crystal & symmetry & case & theory & remark & result & expt. \\
\hline
orthorhombic Pb$_{2}$CdS$_{3}$ & Immm & +4.5% biaxial strain in the (001) plane, other dimensions held & PBEsol & doubtful & relative permittivity ε$_{r}$ (electronic contribution, averaged over directions) 13.63; mean long-wavelength refractive index 3.692 & - \\
magnesium beryllium mercury telluride Mg₂BeHgTe₄ & P4̄2m, tetragonal & - & PBEsol & doubtful & relative permittivity ε$_{r}$ (electronic contribution, averaged over directions) 8.079; mean long-wavelength refractive index 2.842 & - \\
orthorhombic RbLiCdSeS & C222$_{1}$ & - & PBEsol & - & relative permittivity ε$_{r}$ (electronic contribution, averaged over directions) 4.939; mean long-wavelength refractive index 2.222 & - \\
monoclinic Al$_{4}$Si$_{3}$GeP$_{4}$ & Cm & - & r2SCAN & - & relative permittivity ε$_{r}$ (electronic contribution, averaged over directions) 9.220; mean long-wavelength refractive index 3.036 & - \\
LiO & P42/mnm & at 3 GPa & PBEsol & - & relative permittivity ε$_{r}$ (electronic contribution, averaged over directions) 2.647; mean long-wavelength refractive index 1.627; birefringence Δn (n$_{e}$ − n$_{o}$) -0.150 & - \\
orthorhombic Mg$_{4}$SO$_{3}$ & Amm2 & - & r2SCAN & - & relative permittivity ε$_{r}$ (electronic contribution, averaged over directions) 3.180; mean long-wavelength refractive index 1.783 & - \\
tetragonal BeZn$_{2}$CdSe$_{4}$ & P$\bar{4}$2m & - & r2SCAN+D4 & - & relative permittivity ε$_{r}$ (electronic contribution, averaged over directions) 6.232; mean long-wavelength refractive index 2.496 & - \\
cubic BaO & F$\bar{4}$3m & - & LDA & - & relative permittivity ε$_{r}$ (electronic contribution, averaged over directions) 3.972; mean long-wavelength refractive index 1.993; birefringence Δn (n$_{e}$ − n$_{o}$) 0.000 & BaO (Fm-3m): electronic permittivity 3.9 (square of refractive index); BaO (rock-salt, Fm-3m): refractive index 1.98 (at 589 nm) \\
monoclinic LuH$_{2}$S$_{2}$Cl & P2$_{1}$/m & - & r2SCAN & - & relative permittivity ε$_{r}$ (electronic contribution, averaged over directions) 4.005; mean long-wavelength refractive index 2.001 & - \\
SiO2 & P21/c & -0.75% biaxial strain in the (100) plane & r2SCAN+D4 & - & relative permittivity ε$_{r}$ (electronic contribution, averaged over directions) 2.205; mean long-wavelength refractive index 1.485 & unstrained SiO2 (amorphous): electronic permittivity 2.25; unstrained SiO2 (amorphous, vitreous silica): refractive index 1.45 \\
LiMgBN2 & I-4m2 & - & BLYP & - & relative permittivity ε$_{r}$ (electronic contribution, averaged over directions) 3.055; mean long-wavelength refractive index 1.748; birefringence Δn (n$_{e}$ − n$_{o}$) 0.253 & - \\
trigonal LiRhS$_{2}$ & P$\bar{3}$m1 & - & r2SCAN+D3(BJ)-ATM & doubtful & relative permittivity ε$_{r}$ (electronic contribution, averaged over directions) 11.90; mean long-wavelength refractive index 3.450 & - \\
orthorhombic BaSr$_{3}$SbBr$_{5}$ & Imm2 & - & r2SCAN & - & relative permittivity ε$_{r}$ (electronic contribution, averaged over directions) 3.858; mean long-wavelength refractive index 1.964 & - \\
tetragonal InBiV$_{2}$O$_{8}$ & I$\bar{4}$m2 & - & r2SCAN & - & relative permittivity ε$_{r}$ (electronic contribution, averaged over directions) 5.093; mean long-wavelength refractive index 2.257; birefringence Δn (n$_{e}$ − n$_{o}$) 0.223 & - \\
tetragonal Na$_{2}$Ag$_{2}$Cl$_{3}$Br & P4/mmm & - & AM05 & - & relative permittivity ε$_{r}$ (electronic contribution, averaged over directions) 3.974; mean long-wavelength refractive index 1.994 & - \\
trigonal Cd$_{3}$Zn$_{3}$S$_{5}$Se & P3m1 & on the lattice of Mg3Zn3S5Se & r2SCAN+D3(BJ) & - & relative permittivity ε$_{r}$ (electronic contribution, averaged over directions) 5.622; mean long-wavelength refractive index 2.371 & - \\
HfGeO4 & I41/amd & - & PBEsol & - & relative permittivity ε$_{r}$ (electronic contribution, averaged over directions) 4.350; mean long-wavelength refractive index 2.086; birefringence Δn (n$_{e}$ − n$_{o}$) 0.125 & - \\
tetragonal Li$_{4}$Mg$_{2}$ZnCdAs$_{4}$ & I$\bar{4}$2m & - & PBEsol & doubtful & relative permittivity ε$_{r}$ (electronic contribution, averaged over directions) 10.15; mean long-wavelength refractive index 3.187 & - \\
CsAgCdO2 & C2/m & - & PBEsol & doubtful & relative permittivity ε$_{r}$ (electronic contribution, averaged over directions) 5.112; mean long-wavelength refractive index 2.261 & - \\
monoclinic ZnAl$_{2}$Se$_{3}$S & Cm & - & PBEsol & - & relative permittivity ε$_{r}$ (electronic contribution, averaged over directions) 6.344; mean long-wavelength refractive index 2.519 & - \\
orthorhombic Cs$_{2}$Pd$_{2}$PtSe$_{4}$ & Fmmm & -0.75% biaxial strain in the (010) plane & PBEsol & doubtful & relative permittivity ε$_{r}$ (electronic contribution, averaged over directions) 7.335; mean long-wavelength refractive index 2.708 & - \\
AlInNb2O8 & P2 & - & r2SCAN+D3(BJ)-ATM & - & relative permittivity ε$_{r}$ (electronic contribution, averaged over directions) 4.740; mean long-wavelength refractive index 2.177 & - \\
cubic BeZn$_{3}$S$_{4}$ & P$\bar{4}$3m & - & r2SCAN+D4 & - & relative permittivity ε$_{r}$ (electronic contribution, averaged over directions) 5.325; mean long-wavelength refractive index 2.308; birefringence Δn (n$_{e}$ − n$_{o}$) 0.000 & - \\
triclinic KLa$_{2}$TaS$_{4}$O$_{2}$ & P$\bar{1}$ & - & r2SCAN+D3(BJ)-ATM & - & relative permittivity ε$_{r}$ (electronic contribution, averaged over directions) 5.580; mean long-wavelength refractive index 2.362 & - \\